Calculated properties

When K2TiSe3 [Cmc2_1] is calculated with r²SCAN, an upper bound, the potential well depth ΔE of the polar state is 0.0 meV atom⁻¹ and the polarization switching barrier is 0.0 meV atom⁻¹.
We ran r²SCAN, an upper bound on Rb3Fe2GaO6 [P2_1] and found that its potential well depth ΔE of the polar state is -4.2 meV atom⁻¹ and its polarization switching barrier is 6.9 meV atom⁻¹.